Within ωB97M-V//ωB97X-D3(BJ), a ligand-transfer intermediate in the gas-phase reaction MoI₄ + Zn(C₂H₅)₂ → Mo(C₂H₅)I₃ + Zn(C₂H₅)I (triplet, with both the old and the new bonds, off the path) (remark: not checked against measurements) is found to have an enthalpy at 298 K with respect to the infinitely separated reactants of -35.3 kJ mol⁻¹. a ligand-transfer intermediate in the gas-phase reaction YCl₃ + AlI₃ → YCl₂I + AlClI₂ (singlet, with both the old and the new bonds) was studied in PBE0-D3(BJ)//ωB97X-D3(BJ) (remark: not checked against measurements), where its enthalpy at 298 K with respect to the infinitely separated reactants equals -160.2 kJ mol⁻¹.